Calculated properties

We ran r²SCAN on La2CdS4 (Fd-3m, No. 227) and found that its formation energy is -1.9 eV/atom.
We ran SevenNet-0 (machine-learned potential) on Ti4WC4N (R-3m, No. 166) and found that its formation energy is -1.0 eV/atom.
When UIrSn2 (Immm) is calculated with MS1 (remark: doubtful: it includes the strain energy of another functional's geometry), the formation energy is -0.2 eV/atom.
When WNbSi3C5 (P3m1, No. 156) is calculated with PET-OMat-S (machine-learned potential), the formation energy is 0.1 eV/atom.
When Ir2Rh4Al3Cd3 (Pmmm, No. 47) is calculated with HSE, the formation energy is -0.7 eV/atom.
When YFeC2 (Amm2, No. 38) is calculated with GGA-PBEsol, the formation energy is -0.4 eV/atom.
When TiCu2Ga5 (I4/mmm, No. 139) is calculated with GGA-PBEsol, the formation energy is -0.2 eV/atom.
When GaBPAs (Pmm2) is calculated with PET-MAD-S 1.6 (machine-learned potential), the formation energy is -0.2 eV/atom.
We ran WC on WTiSn2Se8 (C2/m, No. 12) (remark: doubtful: it includes the strain energy of another functional's geometry) and found that its formation energy is -0.5 eV/atom.
When C3H5NO2 (P-1, No. 2) is calculated with r2SCAN+rVV10 (remark: doubtful: it includes the strain energy of another functional's geometry), the formation energy is -0.5 eV/atom.
We ran r²SCAN on SrAu2Zn2 (P4/nmm, No. 129) and found that its formation energy is -0.5 eV/atom.
We ran r2SCAN+rVV10 on NbWRe2Te8 (Pmm2, No. 25) and found that its formation energy is -0.1 eV/atom.
We ran LDA on rock-salt YSe (Fm-3m, No. 225) and found that its formation energy is -2.0 eV/atom.
We ran GGA-PBEsol on Ag2AlBO4 (I-4, No. 82) and found that its formation energy is -1.7 eV/atom.
When TiTa2Nb4 (C2/m, No. 12) is calculated with r²SCAN, the formation energy is 0.0 eV/atom.
When CdHg3S2TeSe (Imm2) (Imm2 order with 50% unlike pairs) is calculated with r²SCAN (remark: doubtful), the formation energy is -0.3 eV/atom.
When Ca2LaAgS4 (P2/m, No. 10) is calculated with MACE-MPA-0 (machine-learned potential), the formation energy is -1.7 eV/atom.
When Ta6CrMo5 (Immm, No. 71) is calculated with r2SCAN+rVV10, the formation energy is -0.1 eV/atom.
When AgAuS (C2/c, No. 15) is calculated with PET-OMat-S+D3(BJ) (machine-learned potential), the formation energy is 0.0 eV/atom.
We ran r²SCAN on CdBe3Se2Te2 (R3m, No. 160) and found that its formation energy is -0.6 eV/atom.
When RhSBr (P3m1, No. 156) is calculated with rev-vdW-DF2, the formation energy is -0.6 eV/atom.
When HgZn5Se2Te4 (P3m1, No. 156) is calculated with SCAN (remark: doubtful: it includes the strain energy of another functional's geometry), the formation energy is -0.5 eV/atom.
We ran HSE on Fe2Ir2Pd3 (R3m, No. 160) (remark: doubtful: it includes the strain energy of another functional's geometry) and found that its formation energy is -0.1 eV/atom.
When Ru4Rh2NiAl7 (C2/m, No. 12) is calculated with HSE (remark: doubtful: it includes the strain energy of another functional's geometry), the formation energy is -1.1 eV/atom.